Calculated properties

Crystal, Symmetry, System, Functional, "Distance from the Bi atom to its nearest neighbour, O (charge +1) [Å]", Displacement of the Bi atom from the lattice site (charge +1) [Å], "Distance from the Bi atom to its nearest neighbour, O (charge -1) [Å]", Displacement of the Bi atom from the lattice site (charge -1) [Å]
tetragonal PbTiO3, P4mm, Bi on Ti's site, r2SCAN, 2.02, 0.16, 2.20, 0.15